Calculated properties

Within BLYP, YCu<sub>2</sub>Zn<sub>3</sub> in P6/mmm, #191 is found to have an electronic density of states near the Fermi level (within about 0.2 eV) of 0.476 states/eV per atom.